When Mg5CdZn2O8 (P4/mmm) (at 2.5 GPa) is calculated with r2SCAN+D3(BJ), the computed direct band gap is 3.439 eV.

When Mg$_{2}$Pb$_{2}$SnS$_{5}$ (magnesium lead tin sulfide) (R3m) is calculated with r2SCAN+rVV10+SOC, the computed direct band gap is 0.813 eV.